DFT results

Calculations on the reaction NiF* → Ni* + F* on Ni/Si-terminated NiSi(111) with harmonic transition-state theory on RPBE//rev-vdW-DF2 (remark: no saddle was found on the path) yield a 300 °C reverse rate constant per site at unit coverages, log10(k/s⁻¹) of 4.5.
With harmonic transition-state theory on RPBE//rev-vdW-DF2, we obtain for H abstraction from adsorbed SiHOC(CH₃)(CHC(CH₃)(O)), giving SiOC(CH₃)(CHC(CH₃)(O))* + H*, on Ru(10-15) a 300 °C reverse rate constant per site at unit coverages, log10(k/s⁻¹) of 5.1.